Computed values

[r²SCAN+rVV10] Ir(111) on LaOCl(001) (matlockite structure): spacing = 2.47 Å
[r²SCAN+rVV10] Ta(110) bonded to matlockite-type LaOBr(001): spacing = 2.30 Å
[r²SCAN+rVV10] Pd(001) bonded to wurtzite-type AlN(112̄0): spacing = 2.04 Å
[r²SCAN+rVV10] Cu(001) bonded to thortveitite-type Sc₂Si₂O₇(110): spacing = 1.97 Å
[r²SCAN+rVV10] CuAu(101) on CaMoO4(112) (scheelite structure): spacing = 1.76 Å
[r²SCAN+rVV10] Li(110) bonded to MnP-type PtSi(011): spacing = 1.37 Å
[r²SCAN+rVV10] Bi(0001) bonded to scheelite-type HfGeO₄(001): spacing = 2.92 Å
[r²SCAN+rVV10] Pd(111) bonded to SiC(110) (zinc blende type): spacing = 1.94 Å
[r²SCAN+rVV10] Fe(110) bonded to Al₂O₃(0001) (corundum type): spacing = 1.95 Å
[r²SCAN+rVV10] CuAu(101) bonded to scheelite-type LiYF₄(112): spacing = 2.16 Å
[r²SCAN+rVV10] Be(0001) bonded to Ga₂O₃(100) (β-gallia type): spacing = 2.42 Å
[r²SCAN+rVV10] Bi(0001) bonded to Si₃N₄(101̄0) (α-silicon nitride type): spacing = 2.35 Å
[r²SCAN+rVV10] Cu(111) bonded to rock salt-type KCl(110): spacing = 2.69 Å
[r²SCAN+rVV10] CuAu(101) bonded to rock salt-type MgO(110): spacing = 2.33 Å
[r²SCAN+rVV10] Au(111) bonded to B-type pentoxide-type Ta₂O₅(110): spacing = 2.33 Å
[r²SCAN+rVV10] Ag(001) on Si3N4(0001) (α-silicon nitride structure): spacing = 1.77 Å